Computed values

With r2SCAN meta-GGA, we obtain for diffusion of the interstitial N along the Σ5 (310)[001] symmetric tilt grain boundary in CsCl-type IrAl (remark: not checked against measurements) a segregation energy referenced to the identical defect in bulk IrAl (negative values favor segregation) of -2.97 eV.